Simulation summary

* crystalline WZrN₂ gate electrode on alumina: DFT-r2SCAN (remark: a learned potential made the glass; this method failed its lab check) EWF 4.375 eV
* triiron aluminide (110) [Fm-3m]/magnesium aluminate (110) [Fd-3m] Schottky contact: r²SCAN+rVV10 with HSE06 band edges (remark: this method failed a lab check: a barrier's change between two metals on one substrate) n-type barrier height 2.89 eV, p-type barrier height 4.38 eV
* VNi₂ on α-Ga₂O₃(11-20): r²SCAN with HSE06 band edges (remark: this method failed its lab check) n-type barrier height 0.50 eV, p-type barrier height 4.13 eV
* ZrCu₅ on c-BN(110): DFT-r2SCAN interface energy 3.48 J m-2
* film of gold(111) on zirconium nitride (001): r²SCAN+rVV10 ideal work of separation 2.35 J m-2, work of adhesion (lesser of the work of separation and twice the metal surface energy) 2.35 J m-2, angle of contact 23 °, separation between the metal and substrate slabs 2.65 Å
* VPt₃ on InAlP₂(001): r²SCAN with HSE06 band edges (remark: this method failed its lab check) n-type barrier height 1.15 eV, p-type barrier height 1.08 eV
* lanthanum yttrium oxide/Sr0.5Ba0.5ZrO3 heterostructure, (001) orientation, at the in-plane lattice constant of Sr0.5Ba0.5ZrO3: a dielectric-dependent hybrid with spin–orbit coupling (remark: this method failed a lab check: barrier for electrons) CBO (Sr0.5Ba0.5ZrO3 − LaYO3) -1.692 eV
* VSn₂ on 6H-SiC(0001): r²SCAN with HSE06 band edges (remark: this method failed its lab check) n-type barrier height 1.01 eV, p-type barrier height 1.89 eV
* film of praseodymium nitride (100) [Fm-3m] on lutetium oxide (100) [Ia-3]: r²SCAN+rVV10 ideal work of separation 1.30 J m-2, shortest interatomic distance across the interface 2.20 Å, interfacial dipole energy 0.04 eV
* lanthanum fluoride selenide (10-10) [P6₃/mmc] grown on KNdS₂(10-14) [R-3m]: r²SCAN+rVV10 with HSE06 band edges (remark: 4f levels left out) VBO (LaSeF − KNdS₂) 0.32 eV, CBO (LaSeF − KNdS₂) -0.31 eV
* InBi on Si(111): r²SCAN with HSE06 band edges (remark: this method failed its lab check) n-type barrier height 0.81 eV, p-type barrier height 0.31 eV
* Fm-3m NbN(100) on P-421m AgYTe2(001): r²SCAN+rVV10 with HSE06 band edges (remark: this method failed a lab check: a barrier's change between two metals on one substrate) n-type barrier height 0.42 eV, p-type barrier height 1.02 eV